DFT results

Task: estimate the r2SCAN+rVV10 result for Mo(NMe2)4 adsorbed on amorphous Al2O3 with 7.2 OH per nm² (coverage 0.90 per nm², intact) (remark: one small patch, and a learned potential made the glass; the surface is metastable, as it has a lower form; at best metastable, as a reacted form is lower in r2SCAN+rVV10).
Answer: E_def,surf 0.99 eV, adsorbate preparation energy 1.30 eV, interaction energy of the deformed adsorbate and surface -3.73 eV and nonlocal vdW term of the adsorption energy -0.86 eV

Task: estimate the LAK on r2SCAN geometries result for an O atom (bonded to 1 In and 3 Zn; 3.39 Å from the defect) at interstitial H (charge +1; as a hydroxyl; nearest metals In at 2.5 Å, Zn at 2.5 Å, Zn at 2.5 Å, Ga at 2.7 Å and Ga at 3.0 Å) in amorphous In-Ga-Zn oxide (In:Ga:Zn = 3:1:2) (remark: such values missed their lab check; a learned potential made the glass).
Answer: ¹⁷O quadrupole coupling C_Q (eQV_zz/h) 2.49 MHz

Task: estimate the HSE06 on r2SCAN geometries result for an O atom (bonded to 2 In and 1 Zn; 3.79 Å from the defect) at interstitial H (charge -1; as H on metal; nearest metals Zn at 1.8 Å, In at 1.9 Å, Zn at 2.4 Å, In at 3.3 Å and Zn at 3.4 Å) in amorphous phase of In-Ga-Zn-O with 2:1:2 cation stoichiometry (remark: such values missed their lab check; a learned potential made the glass; usually not the lowest form at this charge).
Answer: ¹⁷O quadrupole coupling C_Q (eQV_zz/h) -3.43 MHz

Task: estimate the transition-state theory on ωB97M-V//r2SCAN+rVV10 result for bis(acetylacetonato)dicarbonylruthenium adsorbed on a full inhibitor layer of (dimethylamino)trimethylsilane (bound by SiMe3(NMe2) + H* → SiC3H9* + C2H7N; 2.8 per nm²), less one molecule per cell, on a-SiO2 with a surface OH coverage of 4.1 per nm² (1.45 nm² cell, gas at 10 Pa) (remark: not checked against measurements; crowded by its periodic images; one patch of a glass that a learned potential made; the slab has a lower form; with estimated vibrations).
Answer: log₁₀ of the equilibrium fractional surface coverage of the undissociated molecule at 250 °C, reactions excluded -7.6